First-principles data

- RuCa2Si2 (space group C2/m): r2SCAN+rVV10 mean density of states in a window of roughly ±0.2 eV centred on E_F 0.483 states/eV per atom
- Ga5CoEr (space group P4/mmm), point defect V_Ga^× (12-fold site), 28-atom cell, μ_i = μ_i(pure element): DFT (r2SCAN) (remark: doubtful: it includes the strain energy of another functional's geometry) ΔE_f 1.54 eV
- AlGa3N4 (space group I-42m), point defect Al_Ga^× (site 1 of 2), 32-atom cell, μ_i = μ_i(pure element): DFT (LDA) (remark: doubtful: it includes the strain energy of another functional's geometry) ΔE_f -1.83 eV
- NbAu2Zn3 (space group P4/mmm), (110) surface, 8.1 Å film: DFT-PBEsol mean density of states in a window of roughly ±0.2 eV centred on E_F 0.421 states/eV per atom
- Ca4Sb2N (space group I4/mmm): DFT (r2SCAN) mean density of states in a window of roughly ±0.2 eV centred on E_F 0.460 states/eV per atom
- Co2Ir (space group C2/m): DFT-PBEsol magnetic moment 1.02 Bohr magnetons per atom
- BPSe4 (space group P222), point defect As_Se (site 1 of 2), site fraction 1/32: r2SCAN+D3(BJ) maximum local spin moment 0.157 Bohr magnetons
- Sn3Pb5S4Se4 (space group Pmm2), point defect In_Sn (site 3 of 3), site fraction 1/6: DFT (r2SCAN) length of lattice vector a 6.007 Å, b 6.021 Å, length of lattice vector c 12.10 Å, avg. dopant–NN distance (6 neighbors) 2.973 Å, per-atom volume change ΔV/V_0 -1.005 %
- MoNb4Ta4 (space group I4/mmm): hybrid DFT (HSE06) calculated band-gap energy 0.00 eV
- Pd5ScTe (space group P4/mmm), point defect Cl_Te, site fraction 1/4: r2SCAN+SOC mean density of states in a window of roughly ±0.4 eV centred on E_F 0.374 states/eV per atom
- beta-bismuth monoiodide (space group C2/m), point defect V_I^× (site 2 of 2), Bi-rich case, periodic cell with 24 atoms: DFT (LDA) ΔE_f 1.12 eV
- Sc3YC2S2 (space group P3m1), point defect C_S^× (next to 3 Sc and 3 Y), 32 atoms/cell: DFT-PBEsol mean density of states in a window of roughly ±0.4 eV centred on E_F 0.318 states/eV per atom
- NaBiHf2O6 (space group Imm2), neutral O vacancy (site 1 of 3), 30-atom cell, from the pure elements: hybrid DFT (HSE06) (remark: doubtful: it includes the strain energy of another functional's geometry) ΔE_f 6.11 eV
- (100) RhLaMgGe2 surface (space group I-4m2), 8.3 Å thick film: DFT (r2SCAN) surface energy σ 1.29 J/m2
- Ga4CaO7 (space group C2/c): r2SCAN+D3(BJ)-ATM formation energy per atom -2.33 eV atom⁻¹
- (010) RuUB4 surface (space group Cmmm), 4.7 Å thick film: DFT-PBEsol electron work function 3.32 eV